Simulation summary

crystal; space group; theory; remark; bulk over shear modulus; longitudinal sound speed [km/s]; transverse sound speed [km/s]; mean sound speed [km/s]; Debye temperature [K]; minimum lattice thermal conductivity [W/(m K)]
intermetallic Pd3Au3Ga2; P-62m; r2SCAN; metallic, and in good metals electrons carry most of the heat; 5.10; 3.77; 1.49; 1.68; 200; 0.60
intermetallic Mn2NiPt6; Fmmm; r2SCAN; metallic, and in good metals electrons carry most of the heat; 2.47; 4.42; 2.27; 2.54; 310; 0.84
La8RuAg2C; P-1; r2SCAN; metallic, and in good metals electrons carry most of the heat; 2.56; 2.94; 1.49; 1.67; 158; 0.33
intermetallic La3Au2In; P4/mmm; r2SCAN; metallic, and in good metals electrons carry most of the heat; 3.20; 3.15; 1.48; 1.66; 163; 0.37
manganese titanium oxide MnTi2O4; I41/a; r2SCAN+U; -; 3.29; 7.24; 3.37; 3.79; 498; 1.5
intermetallic Sc4Ir5Zn; P4/mmm; r2SCAN; metallic, and in good metals electrons carry most of the heat; 2.10; 4.94; 2.66; 2.97; 352; 0.90
hafnium copper silicide HfCu6Si2; P4/mmm; r2SCAN; metallic, and in good metals electrons carry most of the heat; 2.79; 5.18; 2.55; 2.87; 364; 1.0
manganese antimonide Mn5Sb; Cmmm; r2SCAN; metallic, and in good metals electrons carry most of the heat; 1.31; 4.40; 2.71; 2.99; 355; 0.87
barium gold fluoride BaAu2F8; I422; r2SCAN; -; 2.81; 2.66; 1.31; 1.47; 165; 0.42
titanium tantalum molybdenum oxide TiTaMoO6; P-31c; r2SCAN+U; -; 1.95; 6.96; 3.84; 4.28; 567; 1.6
AgZn2GaO4; I-42m; r2SCAN; -; 4.88; 5.30; 2.13; 2.41; 309; 0.98
NSZr6; R32; r2SCAN; metallic, and in good metals electrons carry most of the heat; 2.55; 5.56; 2.82; 3.17; 347; 0.84
Ti4C2AsS; P-6m2; r2SCAN; metallic, and in good metals electrons carry most of the heat; 1.48; 8.22; 4.90; 5.43; 689; 1.8
intermetallic VWMo3; Cmcm; r2SCAN; metallic, and in good metals electrons carry most of the heat; 2.23; 6.11; 3.24; 3.62; 435; 1.1
inverse perovskite InNTm3; -; r2SCAN; metallic, and in good metals electrons carry most of the heat; 1.31; 4.49; 2.76; 3.05; 330; 0.74
silver palladium fluoride AgPdF6; Cc; r2SCAN; -; 2.69; 3.54; 1.77; 1.98; 250; 0.71